Simulation summary

(100)-oriented Cd3SeTe2 surface (space group Imm2), 6.8 Å thick film
functional: MACE-MPA-0 (machine-learned potential)
γ_surf: 0.20 J/m2